We ran HSE06 on r2SCAN geometries on an O atom (bonded to 3 Ga; 3.81 Å from the defect) at interstitial H (charge -1; as a hydroxyl; nearest metals Ga at 2.4 Å, Ga at 2.5 Å, Ga at 2.6 Å, Ga at 3.1 Å and Ga at 3.2 Å) in amorphous Ga-Zn oxide (Ga:Zn = 5:1) (remark: such values missed their lab check; a learned potential made the glass; metals trap two of the electrons; includes a lasting rearrangement of the glass) and found that its quadrupole coupling C_Q of ¹⁷O is 6.33 MHz.
We ran HSE06 on r2SCAN geometries on an O atom (bonded to 2 In and 1 Ga; 3.39 Å from the defect) at an O vacancy with one H 5.5 Å away (charge +1; as H on metal; the missing O was bonded to 1 In and 2 Ga; the metals nearest to the vacant site are Ga at 1.8 Å, Ga at 2.1 Å, In at 2.3 Å, Ga at 2.8 Å and Ga at 3.3 Å) in amorphous In-Ga-Zn-O (In:Ga:Zn = 2:3:1) (remark: such values missed their lab check; a learned potential made the glass) and found that its quadrupole coupling C_Q of ¹⁷O is 4.93 MHz.
When an O atom (bonded to 1 Ga and 3 Zn at 1.85 to 2.17 Å) in amorphous In-Ga-Zn-O (In:Ga:Zn = 3:2:1) (melt-quench model no. 6, without defects) is calculated with HSE06 on r2SCAN geometries (remark: such values missed their lab check; a learned potential made the glass), the quadrupole coupling C_Q of ¹⁷O is 3.82 MHz.
We ran HSE06 on r2SCAN geometries on an O atom (bonded to 1 In and 2 Ga at 1.91 to 2.10 Å) in amorphous ternary oxide containing indium and gallium in a mole ratio of 1 to 2 (melt-quench model no. 3, without defects) (remark: such values missed their lab check; a learned potential made the glass) and found that its quadrupole coupling C_Q of ¹⁷O is 3.56 MHz.